## Rh(EtCp)(chd) adsorbed on Rh(100), chd: 1,3-cyclohexadiene
optB88-vdW//rev-vdW-DF2 results
remark: the same calculation in rev-vdW-DF2 missed its lab check on binding energies
G<sub>ads</sub> (harmonic), 10 Pa, 200 °C: -0.57 eV
G<sub>ads</sub> (harmonic), 10 Pa, 300 °C: -0.30 eV
G<sub>ads</sub> (harmonic), 10 Pa, 400 °C: -0.02 eV

## RuCl3 adsorbed on the Al/Ru-terminated RuAl(110) surface
optB88-vdW//rev-vdW-DF2 results
remark: the same calculation in rev-vdW-DF2 missed its lab check on binding energies; some starts fell apart, so it may be short-lived
G<sub>ads</sub> (harmonic), 10 Pa, 200 °C: -3.35 eV
G<sub>ads</sub> (harmonic), 10 Pa, 300 °C: -3.05 eV
G<sub>ads</sub> (harmonic), 10 Pa, 400 °C: -2.76 eV

## SiF<sub>4</sub> adsorbate on Pt(111)
r2SCAN+rVV10//rev-vdW-DF2 results
remark: the same calculation in rev-vdW-DF2 missed its lab check on binding energies
G<sub>ads</sub> (harmonic), 10 Pa, 200 °C: 0.74 eV
G<sub>ads</sub> (harmonic), 10 Pa, 300 °C: 0.94 eV
G<sub>ads</sub> (harmonic), 10 Pa, 400 °C: 1.15 eV

## NiCl<sub>2</sub> on the Al-terminated (10-11) surface of Ni<sub>2</sub>Al<sub>3</sub>
r2SCAN+rVV10//rev-vdW-DF2 results
remark: the same calculation in rev-vdW-DF2 missed its lab check on binding energies
G<sub>ads</sub> (harmonic), 10 Pa, 200 °C: -4.08 eV
G<sub>ads</sub> (harmonic), 10 Pa, 300 °C: -3.82 eV
G<sub>ads</sub> (harmonic), 10 Pa, 400 °C: -3.56 eV

## ZrCl<sub>3</sub> on aluminum-terminated D0₂₃-structured ZrAl<sub>3</sub>(110)
RPBE//rev-vdW-DF2 results
remark: the same calculation in rev-vdW-DF2 missed its lab check on binding energies
G<sub>ads</sub> (harmonic), 10 Pa, 200 °C: -0.43 eV
G<sub>ads</sub> (harmonic), 10 Pa, 300 °C: -0.16 eV
G<sub>ads</sub> (harmonic), 10 Pa, 400 °C: 0.12 eV

## AlCp adsorbed on Al/Cu-terminated θ-CuAl2(101)
rev-vdW-DF2 results
remark: this method missed its lab check on binding energies
G<sub>ads</sub> (harmonic), 10 Pa, 200 °C: -0.44 eV
G<sub>ads</sub> (harmonic), 10 Pa, 300 °C: -0.21 eV
G<sub>ads</sub> (harmonic), 10 Pa, 400 °C: 0.03 eV

## Hf(N(CH3)2)4 adsorbed on Si-terminated HfSi(210) (axes b < c < a)
rev-vdW-DF2 results
remark: this method missed its lab check on binding energies
G<sub>ads</sub> (harmonic), 10 Pa, 200 °C: -0.82 eV
G<sub>ads</sub> (harmonic), 10 Pa, 300 °C: -0.42 eV
G<sub>ads</sub> (harmonic), 10 Pa, 400 °C: -0.02 eV

## I adatom on Al-terminated NiAl(100)
optB88-vdW//rev-vdW-DF2 results
remark: the same calculation in rev-vdW-DF2 missed its lab check on binding energies
G<sub>ads</sub> (harmonic), 10 Pa, 200 °C: -2.36 eV
G<sub>ads</sub> (harmonic), 10 Pa, 300 °C: -2.16 eV
G<sub>ads</sub> (harmonic), 10 Pa, 400 °C: -1.96 eV

## adsorbed Si<sub>2</sub>H<sub>6</sub> on Si/Ti-terminated Ti<sub>5</sub>Si<sub>3</sub>(0001)
r2SCAN+rVV10//rev-vdW-DF2 results
remark: the same calculation in rev-vdW-DF2 missed its lab check on binding energies; run without spin, with rev-vdW-DF2's change with spin added; the program warned about an electronic state
G<sub>ads</sub> (harmonic), 10 Pa, 200 °C: -1.45 eV
G<sub>ads</sub> (harmonic), 10 Pa, 300 °C: -1.20 eV
G<sub>ads</sub> (harmonic), 10 Pa, 400 °C: -0.94 eV

## IrF<sub>6</sub> adsorbate on Ir(100)
rev-vdW-DF2 results
remark: this method missed its lab check on binding energies
G<sub>ads</sub> (harmonic), 10 Pa, 200 °C: -1.16 eV
G<sub>ads</sub> (harmonic), 10 Pa, 300 °C: -0.91 eV
G<sub>ads</sub> (harmonic), 10 Pa, 400 °C: -0.67 eV

## MoO2I adsorbed on Mo/Si-terminated tetragonal MoSi2(110)
rev-vdW-DF2 results
remark: this method missed its lab check on binding energies
G<sub>ads</sub> (harmonic), 10 Pa, 200 °C: -3.43 eV
G<sub>ads</sub> (harmonic), 10 Pa, 300 °C: -3.13 eV
G<sub>ads</sub> (harmonic), 10 Pa, 400 °C: -2.84 eV

## HI on η2-CuAl(001) with mixed Al/Cu termination (cell axes ordered b < c < a)
optB88-vdW//rev-vdW-DF2 results
remark: the same calculation in rev-vdW-DF2 missed its lab check on binding energies; some starts fell apart, so it may be short-lived
G<sub>ads</sub> (harmonic), 10 Pa, 200 °C: 0.62 eV
G<sub>ads</sub> (harmonic), 10 Pa, 300 °C: 0.83 eV
G<sub>ads</sub> (harmonic), 10 Pa, 400 °C: 1.04 eV

## Ni(acac)2 adsorbed on Ni/Si-terminated NiSi(010) (axes b < a < c), acac: acetylacetonate
r2SCAN+rVV10//rev-vdW-DF2 results
remark: the same calculation in rev-vdW-DF2 missed its lab check on binding energies
G<sub>ads</sub> (harmonic), 10 Pa, 200 °C: -2.68 eV
G<sub>ads</sub> (harmonic), 10 Pa, 300 °C: -2.36 eV
G<sub>ads</sub> (harmonic), 10 Pa, 400 °C: -2.06 eV

## SiF<sub>3</sub>N(CH<sub>3</sub>)<sub>2</sub>* on the Ni-terminated δ-Ni<sub>2</sub>Si(100) surface (axes b < a < c)
rev-vdW-DF2 results
remark: this method missed its lab check on binding energies
G<sub>ads</sub> (harmonic), 10 Pa, 200 °C: 0.28 eV

## adsorbed CH<sub>3</sub>OH on ZrSi<sub>2</sub>(021) (axes c < a < b) with Si termination
r2SCAN+rVV10//rev-vdW-DF2 results
remark: the same calculation in rev-vdW-DF2 missed its lab check on binding energies
G<sub>ads</sub> (harmonic), 10 Pa, 200 °C: 0.38 eV
G<sub>ads</sub> (harmonic), 10 Pa, 300 °C: 0.62 eV
G<sub>ads</sub> (harmonic), 10 Pa, 400 °C: 0.85 eV

## adsorbed SiF<sub>2</sub>I<sub>2</sub> on Co/Si-terminated CoSi<sub>2</sub>(110)
optB88-vdW//rev-vdW-DF2 results
remark: the same calculation in rev-vdW-DF2 missed its lab check on binding energies
G<sub>ads</sub> (harmonic), 10 Pa, 200 °C: 0.42 eV
G<sub>ads</sub> (harmonic), 10 Pa, 300 °C: 0.68 eV
G<sub>ads</sub> (harmonic), 10 Pa, 400 °C: 0.93 eV